DFT results

Formula  Space group  Case  Theory  Remark  Result
O vacancy near the interface of SiO2 on polar Al0.25Ga0.75N surfaces  -  2.6 Å deep in a-SiO2 beyond interface no. 1 (metal-polar Al0.25Ga0.75N(0001)), site bound to 2 Si  HSE06  one site in one model; this method missed its lab check  transition level above valence band of Al0.25Ga0.75N (+2/0) 1.36 eV; transition level below conduction band of Al0.25Ga0.75N (+2/0) 2.36 eV; transition level above valence band of amorphous SiO2 (+2/0) 2.36 eV; transition level below conduction band of amorphous SiO2 (+2/0) 5.11 eV
the reaction RuOF4* → RuF4* + O* on Ru(0001) precovered with 15.7 Zn per nm²  -  1.02 nm² cell  optB88-vdW//rev-vdW-DF2  the same calculation in rev-vdW-DF2 missed its lab check on clean surfaces' barriers; the barrier may be far too high, as the path may not begin at the reactant's lowest pose  energy of the transition state relative to the gas-phase reactant -2.62 eV
cubic InP  F-43m  migration of the Ca_In–V_In pair, path: the lowest for long-range travel, charge -4  HSE06  the pair may not be bound; a rival form or path lies close; the same calculation in r2SCAN missed its lab check  migration volume (positive if pressure raises the barrier) -4.9 Å³; slope of the migration barrier with tensile biaxial strain in the (001) plane (minimum over orientations) -39 meV/%; slope of the migration barrier with tensile biaxial strain in the (001) plane (maximum over orientations) 109 meV/%; slope of the migration barrier with tensile strain under uniaxial stress along [110] (minimum over orientations) -21 meV/%; slope of the migration barrier with tensile strain under uniaxial stress along [110] (maximum over orientations) 93 meV/%
(0001) surface of LaF3  -  ligand transfer F* + MoO2Cl2 → Cl* + MoO2FCl, which hands Cl to a top La atom (originally bonded to 9 F), 1.33 nm² surface cell  rev-vdW-DF2//r²SCAN+rVV10  r2SCAN+rVV10 missed its lab check on barriers; a higher saddle may lie on the way; a lower path may exist  activation barrier (from the adsorbed state) 0.25 eV; transition-state energy (relative to the separated reactants) -0.82 eV